Calculated properties

Formula; Space group; Functional; Lattice parameter a [Å]; Cell length b [Å]; c [Å]; Density [g/cm³]; Average nearest-neighbor distance [Å]; β (conventional cell) [°]
MnFeP2S6; C2; rev-vdW-DF2; 5.905; 10.22; 6.598; 3.194; 2.140; 107.5